First-principles data

[r2SCAN-L] PbSn2Zn2Te5 [I4mm]: near-Fermi-level density of states (DOS, window half-width ≈ 0.2 eV) = 0.157 states/eV per atom